| formula | symmetry | system | method | remark | specific surface energy [J/m^2] |
|---|---|---|---|---|---|
| C15 HfFe2 | - | (111)-oriented surface | DFT-r2SCAN | - | 2.63 |
| Cd2Sn2Sb3As | C2, No. 5 | (111)-oriented surface | DFT-r2SCAN | - | 0.43 |
| Th5GeS4 | Immm | (011) surface | DFT-r2SCAN | - | 1.09 |
| ZrZn2Ga | P4/mmm, No. 123 | (112)-oriented surface | DFT-r2SCAN | - | 1.74 |
| Ca2HgZnS4 | I-42m, No. 121 | (103)-oriented surface | DFT-r2SCAN | - | 0.45 |
| Ta2PtBe2 | P4/mbm | (221) surface | DFT-r2SCAN | - | 3.11 |
| K2NiF4-type Ca2SiO4 | - | (001)-oriented surface | DFT-r2SCAN | - | 0.90 |
| A-site-ordered perovskite LaCu3Ru4O12 | - | (110)-oriented surface | DFT-r2SCAN | - | 1.55 |
| La4AgO7 | P-1, No. 2 | (10-1)-oriented surface | DFT-r2SCAN | - | 0.80 |
| TmCuS2 | Pnma, No. 62 | (100)-oriented surface | DFT-r2SCAN | - | 0.67 |
| Sc3Zn3O | Fd-3m, No. 227 | (110)-oriented surface | DFT-r2SCAN | - | 1.56 |
| Nb3Ru5B2 | P4/mbm, No. 127 | (110)-oriented surface | DFT-r2SCAN | - | 3.04 |
| Mn3CoSi4 | R3, No. 146 | (10-11)-oriented surface | DFT-r2SCAN | - | 1.81 |
| RbCo2Al9 | P6/mmm | (20-21) surface, no spin | DFT-r2SCAN | - | 1.27 |
| Ca2Al7 | R-3m, No. 166 | (0001)-oriented surface | DFT-r2SCAN | - | 0.85 |
| Y3SnTe2 | C2/c, No. 15 | (10-1)-oriented surface | r²SCAN+rVV10 | - | 0.68 |
| Zn2Sn2As3P | C2, No. 5 | (11-1)-oriented surface | r²SCAN+rVV10 | - | 0.83 |
| rock-salt TiN | - | (100)-oriented surface | DFT (LDA) | - | 1.72 |
| Ti4Zn2O | C2/m, No. 12 | (001)-oriented surface | DFT-PBEsol | - | 1.89 |
| Lu5Si3N | P63/mcm, No. 193 | (10-12)-oriented surface | DFT-r2SCAN | - | 1.49 |
| ThOsB4 | Cmmm | (221) surface | r²SCAN+rVV10 | - | 2.32 |
| ScGa7N8 | Cm | (010) surface | DFT-r2SCAN | - | 2.23 |
| WTeSe | C2/m, No. 12 | (100)-oriented surface | r²SCAN+rVV10 | - | 0.17 |
| Nd5Ni2Bi | I4/mcm | (100) surface | DFT-r2SCAN | - | 0.82 |
| Cu16Al15SbSe16S16 | C2 | (20-3) surface | DFT-r2SCAN | - | 0.49 |
| La16MnO16Se3S8 | Fmm2, No. 42 | (011)-oriented surface | DFT-r2SCAN | - | 0.68 |
| Sb2TeS5 | Pmmn, No. 59 | (001)-oriented surface | r²SCAN+rVV10 | perhaps lowered by a distortion | 0.23 |
| Zr3Si | P42/n | (201) surface | DFT-PBEsol | - | 2.06 |
| Ca2TaMoO6 | P21/c, No. 14 | (11-2)-oriented surface | r²SCAN+U | - | 1.54 |
| Ca2ScGaO5 | Ima2, No. 46 | (010)-oriented surface | DFT-r2SCAN | - | 1.18 |
| HfMoSi | Pnma, No. 62 | (001)-oriented surface | DFT-r2SCAN | - | 2.59 |
| Ag2CdSiTe2S2 | C2, No. 5 | (310)-oriented surface | r²SCAN+rVV10 | - | 0.44 |